compound & space group & case & functional & remark & result \\
\hline
a-SiO$_2$ with an OH site density of 4.1 sites/nm² & - & reaction O-[C4H12NSi]* + HfCp(NMe2)3 → O-Hf(C5H5)(NMe2)2* + [C4H12NSi]NMe2 (HfCp(NMe2)3 = (cyclopentadienyl)tris(dimethylamido)hafnium) at a full inhibitor layer of bis(dimethylamino)dimethylsilane (bound by SiMe2(NMe2)2 + H* → SiC4H12N* + C2H7N; 2.1 per nm²), less one molecule per cell,, 1.45 nm² cell, gas at 10 Pa & transition-state theory on optB88-vdW//r²SCAN+rVV10 & not checked against measurements; one patch of a glass that a learned potential made; the reference layer relaxed to a lower form; the slab has a lower form; with estimated vibrations & log10 of the net turnover frequency in s⁻¹ at 150 °C, neglecting competing reactions -16.0; log10 of the net turnover frequency in s⁻¹ at 250 °C, neglecting competing reactions -13.5; log10 of the net turnover frequency in s⁻¹ at 350 °C, neglecting competing reactions -11.8 \\
Si(110) terminated with 1 ML H (one per top Si atom) and carrying an extra 4.8 H/nm² & - & removal of one surface atom as SiH3(g), 1.25 nm² cell & RPBE//r²SCAN+rVV10 & not checked against measurements; a rebuilt layer, which a real surface needn't reach; an upper bound & energy cost of removal at the easiest site found, with any ligands abstracted from the surface 2.25 eV \\
gas-phase ion-pair formation e⁻ + AlH2(nBu) → AlH(nBu)⁺ + H⁻ + e⁻ & - & - & r²SCAN-D4//ωB97X-D3(BJ) & not checked against measurements & thermochemical onset at 0 K 8.80 eV \\
p(2×2)-O/Ir(111) (0.25 ML, fcc hollow) & - & surface Ir atom (bonded to 9 Ir, and to Br of the adsorbate; 1.2 Å below the adsorbate-free surface's top heavy atom) beside intact adsorbed HBr, coverage 0.98 per nm² & PBEsol ΔSCF on r²SCAN+rVV10 geometries & at best metastable, as a reacted form is lower & Ir 4f7/2 core-electron binding energy (CEBE) from E$_F$ on a scale anchored to one measured line 60.37 eV; E$_B$(Ir 4f7/2) − E$_B$(substrate Ir 4f7/2) -0.43 eV \\
Re(0001) + 3.8 F nm⁻² (terrace) & - & etch step *ReF3 + *F → ReF4(g) (the Re is an adatom, and takes F from the terrace), 1.05 nm² cell & rev-vdW-DF2//r²SCAN+rVV10 & not checked against measurements & E$_{rxn}$ to the adsorbed product (lowest-energy configuration found) 0.21 eV \\
gaseous V(OiPr)3 & - & name: triisopropoxovanadium & ωB97M-V//ωB97X-D3(BJ) & - & V 3d component of the MO emptied upon vertical ionization 78 %; O 2p component of the MO emptied upon vertical ionization 15 %; root-mean-square (RMS) radius of the orbital from which the electron is removed in vertical ionization 1.2 Å \\
phosphosilicate glass with one P to eight Si (modelled as Si32P4O74) & - & one H2O molecule, at one cell's lowest site, centred 2.53 Å from the nearest atom of the undisturbed glass, closest contact H to O 1.72 Å, at rest & r²SCAN+rVV10 & the glass is a bond-switching model & 7th highest guest harmonic frequency in the frozen-host approximation 260 cm^-1; 8th highest guest harmonic frequency in the frozen-host approximation 150 cm^-1; 9th highest guest harmonic frequency in the frozen-host approximation 80 cm^-1 \\
single He atom on freestanding graphene with one C monovacancy & - & - & rev-vdW-DF2 on r²SCAN+rVV10 geometries & r2SCAN+rVV10 missed its lab check on the few such cases measured; assumes that the spin changes freely; partly strain, at r2SCAN+rVV10's lattice constant & ΔE‡ for passage through the sheet from the physisorption well 3.37 eV \\
otherwise H-saturated Ge(110) & - & reaction BH3(g) → BH2* + H* (dissociative adsorption) at two bonded surface atoms (bare Ge and bare Ge), 1.36 nm² cell & HSE06-D3(BJ)//r²SCAN+rVV10 & not checked against measurements & adsorption energy before reaction (negative if bound) -1.19 eV; E$_{rxn}$ (product vs. separated reactants) -1.43 eV \\
bare α-Al$_2$O$_3$ (0001) substrate & - & N atom (bonded to 2 C and W, and to Al of the surface; one of 2 alike) of intact adsorbed W(NtBu)2(NMe2)2, coverage 0.73 per nm² & PBEsol ΔSCF on r²SCAN+rVV10 geometries & its lab check passed, but had no case like this & binding energy E$_b$ of the nitrogen 1s level with respect to the vacuum level of the surface without adsorbates (calibrated to one measured line) 404.22 eV \\
ZnS & F$\bar{4}$3m & (111) CTB, a rotation twin & LDA on r²SCAN geometries & not checked against measurements & fault energy per unit area 7.6 mJ/m² \\
hydroxylated m-HfO$_2$(001), OH_br density = 7.6 nm⁻² (br = bridging) & - & reaction O-H* + ZrCp(NMe2)3 → O-Zr(C5H5)(NMe2)2* + HNMe2 (first ligand exchange), 1.06 nm² cell & rev-vdW-DF2//r²SCAN+rVV10 & not checked against measurements & adsorption energy before reaction (negative if bound) -0.89 eV; ΔE$_{rxn}$ from the separated reactants to the separated products -1.58 eV; reaction energy ΔE, separated reactants → separated products, at the most favorable site found -1.99 eV; energy of the adsorbed products relative to the separated reactants, before desorption -1.38 eV \\
clean ruthenium (0001) surface & - & reaction Al(iBu)3 → AlC4H9* + C4H9* + C4H9* (in which further bonds part too; Al(iBu)3 = triisobutylaluminium), 1.57 nm² cell, gas at 10 Pa & transition-state theory on rev-vdW-DF2//r²SCAN+rVV10 & this method missed its lab check on sticking probabilities; an upper limit; no saddle was found; other bonds change too & log10 of the net turnover frequency in s⁻¹ at 150 °C, neglecting competing reactions 4.3; log10 of the net turnover frequency in s⁻¹ at 250 °C, neglecting competing reactions 4.2; log10 of the net turnover frequency in s⁻¹ at 350 °C, neglecting competing reactions 4.2; log10 of the net turnover frequency in s⁻¹ at 450 °C, neglecting competing reactions 4.1 \\
reaction in which water breaks the Si-Cl bond of aqueous SiH$_3$-Cl & - & 3 further explicit waters, in pure water, associative path & DLPNO-CCSD(T)/CBS//B3LYP-D4 plus ωB97M-V/SMD solvation & this method missed its lab check & ΔG‡(25 °C, largest rise from reactants or any earlier minimum) 33.5 kJ/mol; log10 of the Eyring rate constant per bond (s⁻¹) in pure water at 25 °C 6.9 \\
wurtzite AlN with B on 4.17% of the cation sites and Lu on 4.17% of the cation sites & - & stress-free, one quasi-random Al44B2Lu2N48 cell & LDA & not checked against measurements & lattice constant a 3.090 Å; cell parameter c 4.937 Å \\
[PtCl(H2O)3]⁺ cation in water & - & square-planar geometry, singlet state & B3LYP-D4/C-PCM with 12 explicit outer waters & - & mean distance from platinum to the coordinated chlorine atoms 2.316 Å; average platinum–water bond length 2.056 Å; hydrogen-bond number N$_{HB}$ (donor: solute, acceptor: outer waters) 6; number of H-bonds accepted by the solute from the outer waters 3 \\
CH$_3$CH$_2$CH$_2$CH(ads) on Rh(211) & - & - & optB88-vdW//rev-vdW-DF2 & the same calculation in rev-vdW-DF2 missed its lab check & formation energy w.r.t. CH$_4$(g) + H$_2$(g) 1.96 eV \\
interstitial O in amorphous In-Ga-Zn oxide (In:Ga:Zn = 3:1:1) & - & at a site where it rests at charge 0 as a peroxide ion, with O bonded to Zn at 1.96 Å, In at 2.22 Å, In at 2.26 Å, and O bonded to Ga at 2.03 Å, Zn at 2.05 Å, In at 2.59 Å, Fermi level at the conduction band minimum, against ½O2 & HISS & a learned potential made the glass; not checked against measurements, and a related check on crystals missed; a single hole may be bound too weakly; one site in one model; a lower form of another sort isn't counted & ΔE$_f$ (charge -1) -0.25 eV \\
gaseous WCl5(PMe3) & - & name: pentachloro(trimethylphosphine)tungsten & ωB97X-D3(BJ) & - & W Hirshfeld charge 0.41 e; minimum Hirshfeld atomic charge q(Cl) -0.19 e; most positive stockholder (Hirshfeld) charge of any Cl atom -0.10 e; Hirshfeld charge on the trimethylphosphine ligand 0.33 e; net Hirshfeld spin population at the W site 0.74; minimum Cl atomic spin population (Hirshfeld) -0.01 \\
oxygen vacancy (V_O) in amorphous indium gallium zinc oxide with In:Ga:Zn = 10:1:1 & - & 177-atom sample no. 4 & HISS + transition-state theory with r²SCAN prefactors & a learned potential made the glass; not checked against measurements; a lower path may be missing & activation energy of the defect's diffusivity at charge +2, 100 to 400 °C 1.33 eV; log10 of the Arrhenius prefactor of the diffusivity in cm²/s for charge +2 between 100 and 400 °C -1.9 \\
shorted capacitor of monoclinic (P21/c) Hf0.5Zr0.5O2 (001) between Ti-ended TiN(111) electrodes & - & 8 cation planes thick, ordered alloy, clamped to the polar phase's lattice, twofold axis a along the polar phase's long axis, rock-salt TiN strained to fit the film, abrupt single-domain model & r²SCAN+rVV10 & not checked against measurements & lower principal epitaxial strain of the electrode on the film (tensile positive) 1.2 %; highest eigenvalue of the in-plane strain tensor of the electrode matched to the film (tension positive) 1.4 % \\
amorphous InGaZnO$_4$ with a low mass density of 5.53 g cm⁻³ & - & Zn atom (bonded to 3 O; 3.21 Å from the defect) at an O vacancy (charge +2; the missing O was bonded to 2 In and 1 Zn; nearest metals Zn at 2.8 Å, In at 2.9 Å, Zn at 3.2 Å, In at 3.3 Å and Ga at 3.6 Å) & r2SCAN & such values missed their lab check; a learned potential made the glass & C_Q (e²qQ/h) of ⁶⁷Zn 47.1 MHz; η (EFG) 0.70 \\
gas-phase ion-pair formation e⁻ + SeHPh → SeH⁻ + Ph⁺ + e⁻ & - & - & B2GP-PLYP-D3(BJ)//ωB97X-D3(BJ) & not checked against measurements & thermochemical onset at 0 K 9.29 eV \\
the aqueous cleavage of the Si-O bond of SiF3-OSi(OH)3 (a cluster model of SiO2) by water (helped by NH3) & - & 3 further explicit waters, etchant at 1 mol/L, associative path & PBE0-D3(BJ)/SMD//B3LYP-D4 & this method missed its lab check & ΔG$_{RC}$ relative to isolated reactants (T = 25 °C) -3.8 kJ/mol; ΔG$_{TS1}$ relative to the sum of the isolated reactants (Si–O bond making, T = 25 °C) 11.5 kJ/mol; free-energy difference at 25 °C (first intermediate, an adduct, minus separated reactants) 3.1 kJ/mol; free energy of the second transition state (2 hydrogen transfers) with respect to the isolated reactants at 25 °C 2.3 kJ/mol; Gibbs free energy of the second intermediate (adduct) relative to the separated reactants at 25 °C -48.7 kJ/mol; TS3 free energy referenced to the free reactants (Si-O bond making, 25 °C) -11.0 kJ/mol \\